Compound, Space group, Case, Functional, Remark, Result
low-density a-InGaZnO₄ (ρ = 5.24 g/cm³), -, "In atom (bonded to 5 O at 2.09 to 2.21 Å), sample 5, generated by quenching, no defect introduced", r²SCAN with semicore states, "such values missed their lab check, which had only other elements; a learned potential made the glass", C_Q(¹¹⁵In) 207 MHz
amorphous In-Ga-Zn oxide (In:Ga:Zn = 1:2:1), -, "H atom (neighbours Ga at 1.58 Å (which has 3 O); nearest O at 2.69 and 2.72 Å) at an O vacancy holding one H (charge 0; as H on metal; the missing O was bonded to 3 In and 1 Ga; nearest metals Ga at 2.2 Å, In at 2.4 Å, In at 2.5 Å, In at 2.6 Å and Zn at 3.1 Å)", HSE06 on r²SCAN geometries, not checked against measurements; a learned potential made the glass; it may ionize in a larger cell; this form is never the stable one in HSE06, ¹H isotropic hyperfine coupling constant 15.3 MHz; ¹H hyperfine coupling tensor principal component (smallest in magnitude) 12.3 MHz; principal hyperfine parameter Aii of ¹H (second largest in magnitude) 12.9 MHz; principal hyperfine parameter Aii of ¹H (largest in magnitude) 20.7 MHz
SiHCl₂/Mo(110) adsorption system, -, -, r²SCAN+rVV10//rev-vdW-DF2, "the same calculation in rev-vdW-DF2 missed its lab check; some starts fell apart, so it may be short-lived", "formation energy relative to HCl(g), SiH₄(g) and H₂(g) -3.98 eV"
HfZrO4, P21, "interstitial As, an ordered alloy", DD-RSH-CAM, the guest may have taken a host atom's site, dNN(As–Zr) at q = -3 2.48 Å